Simulation summary

Task: estimate the r2SCAN on r2SCAN+rVV10 geometries result for a surface Ru atom (bonded to O and 9 Ru, and to O of the adsorbate; 1.1 Å below the adsorbate-free surface's top heavy atom; one of 2 alike) beside intact adsorbed MoO2Cl2 on 0.25 ML O(hcp)/Ru(0001)-(2×2) (θ = 0.99 nm⁻²) (remark: at best metastable, as a reacted form is lower).
Answer: Bader charge of Ru (ground state) 0.43 e and Bader charge of Ru (with the core hole, counting its charge) 0.09 e

Q: What does r2SCAN on r2SCAN+rVV10 geometries give for a surface Ru atom (bonded to 6 Al and 4 Ru, and to Cl and Mo of the adsorbate; 0.3 Å above the adsorbate-free surface's top heavy atom) beside intact adsorbed MoO2Cl2 on bare RuAl(110) (coverage 1.00 per nm²) (remark: partly dissociated, with a bond stretched by over 18%; at best metastable, as a reacted form is lower)?
A: The Bader charge of Ru (ground state) is -1.35 e and the Bader charge of Ru (with the core hole, counting its charge) is -1.25 e.